DFT results

## BH$_2$F(ads) → BHF(ads) + H(ads) on the Ru(0001) surface
RPBE//rev-vdW-DF2 results
remark: a bond is so stretched that an adsorbate may be little more than its pieces; a reactant or product has no intact minimum
activation energy from the adsorbed reactant: 0.08 eV

## the reaction CH3C(O)CHC(CH2)O* → CH3CCHC(CH2)O* + O* on Mo(321)
r2SCAN+rVV10//rev-vdW-DF2 results
remark: the same calculation in rev-vdW-DF2 missed its lab check
activation energy from the adsorbed reactant: 0.68 eV